formula; space group; system; functional; remark; result
SrHg3; No. 194; -; r²SCAN+rVV10; -; "majority-minus-minority spin polarisation of the current 0.0 %; RMS Fermi velocity vF,rms 7.43 10⁵ m/s; minimum plasma frequency over all directions 5.03 eV; ρ0λ 14.4 10⁻¹⁶ Ω m²; ρ0λ along the optimal transport axis 12.6 10⁻¹⁶ Ω m²; worst-axis ρλ product 15.5 10⁻¹⁶ Ω m²"
CsHgScS3; No. 63; -; r²SCAN; -; clamped-ion dielectric permittivity ε(∞) 5.51
Sr2AuBi; No. 139; -; r²SCAN+rVV10; -; magnetization M 0.00 μ_B/atom
K5HfTe3Cl3; No. 11; -; r²SCAN+rVV10; without LO-TO splitting; maximum zone-center phonon frequency (no LO-TO splitting) 176 cm-1
YRuP; No. 129; wavelength: 450, thickness: 10; PBEsol; -; "CIE 1976 a,b chroma 8; flat-surface absorptance averaged over the solar spectrum 47 %; T_vis (daylight, 10 nm thick film) 24 %; bandwidth of hyperbolic dispersion 0.00 eV; reflectivity difference ΔR between polarisations at λ = 450 nm 21 points"
Mg2IrH6; Fm-3m; -; linear response in PBEsol; -; electron-phonon coupling constant 2.19
CaTl2Bi2Se2; No. 166; -; r²SCAN+rVV10; -; volume 32.0 Å³/atom
Ti2NbSb; No. 131; -; r²SCAN, from the optical spectrum; -; intraband plasma energy ħω_p 3.21 eV